Computed values

According to r2SCAN+D3(BJ), BaIrO$_5$ (P$\bar{1}$) has an enthalpy of formation of -1.32 eV atom⁻¹.
At the DFT-HSE06 level, Hf2PdNi3Al2 (P3m1) (remark: doubtful: it includes the strain energy of another functional's geometry) shows an enthalpy of formation of -0.73 eV atom⁻¹.
According to r2SCAN+rVV10, GeMn$_{16}$Si (C2/m) (remark: doubtful: a missing or small moment may come from starting with too little spin, or none) has an enthalpy of formation of 0.30 eV atom⁻¹.
According to DFT (LDA), TiMoS4 (Cm) (remark: doubtful: it includes the strain energy of another functional's geometry) has an enthalpy of formation of -1.28 eV atom⁻¹.
At the DFT-HSE06 level, Ba$_2$MgP$_2$ (Cmc2$_1$) shows an enthalpy of formation of -1.14 eV atom⁻¹.
According to PET-OMAD-S (machine-learned potential), Ba$_2$H$_3$I (P$\bar{3}$m1) has an enthalpy of formation of -0.94 eV atom⁻¹.
According to DFT (LDA), Mo$_3$Se$_4$Te$_4$W (Cm) (remark: doubtful: it includes the strain energy of another functional's geometry) has an enthalpy of formation of -0.44 eV atom⁻¹.
According to LAK, BCPd$_6$ (P312) (remark: doubtful: it includes the strain energy of another functional's geometry) has an enthalpy of formation of 0.00 eV atom⁻¹.
According to mBEEF, Cd$_4$MgS$_5$ (I$\bar{4}$m2) (remark: doubtful: it includes the strain energy of another functional's geometry) has an enthalpy of formation of -0.93 eV atom⁻¹.
At the DFT-PBEsol level, B$_4$C$_2$Co$_3$RhY$_2$ (C222) shows an enthalpy of formation of -0.52 eV atom⁻¹.
According to DFT (LDA), Sr2BaCa3N2Sb2 (Fmmm) has an enthalpy of formation of -1.16 eV atom⁻¹.
At the DFT-HSE06 level, Ag$_3$In$_8$Zn (Pm$\bar{3}$m) (remark: doubtful: it includes the strain energy of another functional's geometry) shows an enthalpy of formation of -0.02 eV atom⁻¹.